{"formula": "isolated neutral V–Tl diatomic system", "case": "lowest-lying electronic state obtained", "xc": "scalar-relativistic r²SCAN", "energy separation of the two lowest-lying electronic configurations found at an internuclear distance of 2 Å [eV]": 0.57, "energy separation of the two lowest-lying electronic configurations found at an internuclear distance of 2.2 Å [eV]": 0.60, "energy separation of the two lowest-lying electronic configurations found at an internuclear distance of 2.4 Å [eV]": 0.47}
{"formula": "isolated neutral O–Mg diatomic system", "case": "lowest-lying electronic state obtained", "xc": "scalar-relativistic r²SCAN", "energy separation of the two lowest-lying electronic configurations found at an internuclear distance of 0.07 Å [eV]": 0.33, "energy separation of the two lowest-lying electronic configurations found at an internuclear distance of 0.1 Å [eV]": 0.68, "energy separation of the two lowest-lying electronic configurations found at an internuclear distance of 0.125 Å [eV]": 0.47, "energy separation of the two lowest-lying electronic configurations found at an internuclear distance of 1 Å [eV]": 0.82, "energy separation of the two lowest-lying electronic configurations found at an internuclear distance of 1.1 Å [eV]": 0.57, "energy separation of the two lowest-lying electronic configurations found at an internuclear distance of 1.2 Å [eV]": 0.67}
{"formula": "isolated neutral C–Te diatomic system", "case": "lowest-lying electronic state obtained", "xc": "scalar-relativistic r²SCAN", "energy separation of the two lowest-lying electronic configurations found at an internuclear distance of 1.1 Å [eV]": 0.72}
{"formula": "isolated neutral Se–Ba diatomic system", "case": "lowest-lying electronic state obtained", "xc": "scalar-relativistic r²SCAN", "energy separation of the two lowest-lying electronic configurations found at an internuclear distance of 1.2 Å [eV]": 0.14, "energy separation of the two lowest-lying electronic configurations found at an internuclear distance of 1.3 Å [eV]": 0.41, "energy separation of the two lowest-lying electronic configurations found at an internuclear distance of 1.4 Å [eV]": 0.56, "energy separation of the two lowest-lying electronic configurations found at an internuclear distance of 1.5 Å [eV]": 0.02, "energy separation of the two lowest-lying electronic configurations found at an internuclear distance of 1.6 Å [eV]": 0.28, "energy separation of the two lowest-lying electronic configurations found at an internuclear distance of 1.8 Å [eV]": 0.64}
{"formula": "isolated neutral Rb–Sr diatomic system", "case": "lowest-lying electronic state obtained", "xc": "scalar-relativistic r²SCAN", "energy separation of the two lowest-lying electronic configurations found at an internuclear distance of 2.8 Å [eV]": 0.31, "energy separation of the two lowest-lying electronic configurations found at an internuclear distance of 3 Å [eV]": 0.22, "energy separation of the two lowest-lying electronic configurations found at an internuclear distance of 3.25 Å [eV]": 0.06, "energy separation of the two lowest-lying electronic configurations found at an internuclear distance of 3.5 Å [eV]": 0.12, "energy separation of the two lowest-lying electronic configurations found at an internuclear distance of 3.75 Å [eV]": 0.29, "energy separation of the two lowest-lying electronic configurations found at an internuclear distance of 4 Å [eV]": 0.44}
{"formula": "isolated neutral Na–Pb diatomic system", "case": "lowest-lying electronic state obtained", "xc": "scalar-relativistic r²SCAN", "energy separation of the two lowest-lying electronic configurations found at an internuclear distance of 2.4 Å [eV]": 0.82, "energy separation of the two lowest-lying electronic configurations found at an internuclear distance of 2.6 Å [eV]": 0.63}
{"formula": "isolated neutral Se–Zr diatomic system", "case": "lowest-lying electronic state obtained", "xc": "scalar-relativistic r²SCAN", "energy separation of the two lowest-lying electronic configurations found at an internuclear distance of 2.2 Å [eV]": 0.09}
{"formula": "isolated neutral S–Rh diatomic system", "case": "lowest-lying electronic state obtained", "xc": "scalar-relativistic r²SCAN", "energy separation of the two lowest-lying electronic configurations found at an internuclear distance of 0.3 Å [eV]": 0.76, "energy separation of the two lowest-lying electronic configurations found at an internuclear distance of 0.35 Å [eV]": 0.65, "energy separation of the two lowest-lying electronic configurations found at an internuclear distance of 0.4 Å [eV]": 0.78, "energy separation of the two lowest-lying electronic configurations found at an internuclear distance of 0.45 Å [eV]": 0.03, "energy separation of the two lowest-lying electronic configurations found at an internuclear distance of 0.9 Å [eV]": 0.03, "energy separation of the two lowest-lying electronic configurations found at an internuclear distance of 1 Å [eV]": 0.66}